Simulation summary

Within r²SCAN, the (10-14) CaThB4C2 surface (space group R-3m) is found to have a surface energy of 1.31 J/m2.
the (21-30) LiTa2S6 surface (space group P-31m) was studied in r²SCAN+D4, where its surface energy equals 0.12 J/m2.
Within r²SCAN, the (110) ordered Ba0.75Sr2.25BiIBr2 surface (space group P4/mmm) is found to have a surface energy of 0.46 J/m2.
The (111) surface of Pt2CuIn (space group P4/mmm) was studied in r²SCAN, where its surface energy equals 1.34 J/m2.